Simulation summary

Crystal, Symmetry, Method, Site moments (Cu) [μB], Site moments (Am) [μB], Site moments (Br) [μB]
AmCuCs2Br6, Fm-3m, r²SCAN+rVV10, -0.20, 6.06, -0.03